formula; system; functional; remark; core-level Zn 2p3/2 binding energy (from the vacuum level of the adsorbate-free surface, calibrated to one measured line) [eV]
hydroxylated (0001) surface of wurtzite ZnO with 5.6 bridging OH groups per nm²; "surface Zn atom (bonded to H and 3 O; 1.0 Å below the adsorbate-free surface's top heavy atom) beside reacted SiHMe3 (split into C3H9Si (on O) and H (on Zn)), at a coverage of 0.92/nm²"; PBEsol ΔSCF on r2SCAN+rVV10 geometries; "its lab check passed, but had no case like this; the slab has an unscreened polarization field; the slab's own field lowers the top's lines by roughly 0.2 eV against the substrate's; its calibration, in a metal, may not carry over; other products may be lower"; 1024.02